[DFT-HSE06] HfSn2GeO8 [Cm]: lattice constant a = 14.68 Å, lattice constant b = 3.121 Å, lattice constant c = 10.38 Å
[DFT-HSE06] RaPtBiO6 [P312], neutral platinum self-interstitial, 27 atoms per supercell: density of states within about 0.4 eV of the Fermi level = 0.365 states/eV per atom